compound, space group, case, method, remark, net magnetic moment [μB per atom], experimental value
orthorhombic Ta-Mn-Ir-Ni compound TaMnIrNi, Pmmm, lattice parameters set to VMnIrNi values, DFT-r2SCAN, -, 0.68, -
K2BaIrO4, I-4m2, -, optPBE-vdW, -, 0.00, -
TlInMnSnI6, R3, -, DFT (LDA), -, 0.50, -
tetragonal Fe-Pt compound Fe7Pt, I4/mmm, -, PBEsol+SOC, -, 2.35, -
NaBaVF6, P312, +0.5% biaxial strain in the (0001) plane, DFT-HSE06, -, 0.22, -
ErRu2GaC, Cmcm, -, HSE12s, -, 0.79, -
Ru3Ge, Fm-3m, on the lattice of Fe3Ge, DFT-r2SCAN, -, 0.43, -
TlFeSi3O8, P-1, -, DFT-r2SCAN, -, 0.00, -
rhombohedral CaCu3Ge3O12Si, R-3, -, MS1, -, 0.15, -
monoclinic magnesium manganese molybdenum oxide MgMnMo2O8, P2, (010) in-plane biaxial strain of +0.5%, mBJ, -, 0.42, -
tetragonal calcium copper iron germanide CaCuFeGe2, I-4m2, (001) in-plane biaxial strain of -1.2%, DFT-r2SCAN, not the ground state, 0.58, -
rhombohedral chromium titanium molybdenum nitride CrTi2MoN4, R3m, -, DFT-r2SCAN, -, 0.30, -
tetragonal iron potassium selenide Fe2KSe2, I4/mmm, -, DFT-PBEsol, -, 1.16, -
Sr2FeZnO6, Fm-3m, -, DFT-r2SCAN, -, 0.40, -
tetragonal Mn-Co-Ga compound MnCo5Ga2, I4/mmm, (110) in-plane biaxial strain of +1%, DFT-PBEsol, -, 1.12, -
UNI, -, sheet, PBEsol+U, -, 0.67, -
monoclinic FeSO4 (ferrous sulfate), C2/c, -, WC, -, 0.67, -
trigonal Hf-Mn-Zn compound HfMn3Zn8, P3m1, -, rev-vdW-DF2, -, 0.73, -
Ni3Sn-type InNi3, -, -, DFT (LDA), -, 0.09, -
Cr4CoGaS8, F-43m, -, DFT-r2SCAN, -, 1.00, -
CrSiS3, R-3, -, rev-vdW-DF2, not the ground state, 0.60, -
Cr2As, Fm-3m, -, LDA+U+SOC, not the ground state, 2.23, -
CaCo2As2, I4/mmm, -, r2SCAN+rVV10, -, 0.33, -
cubic rubidium copper thallium fluoride Rb2CuTlF6, Fm-3m, -, MN15-L, -, 0.03, -
tetragonal Ta-Mo-Co-Ni compound TaMoCo5Ni, P4/mmm, -, r2SCAN-L, -, 0.21, -
monoclinic Br12OsS2, C2/m, -, r2SCAN+rVV10, -, 0.13, -
monoclinic Ni-Pt compound NiPt, P2/m, uniaxially strained by +3% along [001], HISS, -, 0.73, "unstrained NiPt (disordered, Fm-3m): saturation moment per atom 0.25 μB (disordered, vibrating sample magnetometer)"
trigonal CrCsO6S, P312, collinear up-up-down state, M11, -, 0.04, -
MoFeIrSi, R3m, -, DFT-r2SCAN, -, 0.00, -
tetragonal iron aluminum nitride Fe6Al2N, P4/mmm, -, HLE17, -, 1.50, -
orthorhombic Ag-Cu-Co-Sn compound AgCu4CoSn2, Pmm2, (010) in-plane biaxial strain of +1%, DFT-PBEsol, doubtful, 0.07, -
rhombohedral magnesium lanthanum molybdenum oxide MgLa2MoO6, R-3, -, PBEsol+SOC, -, 0.20, -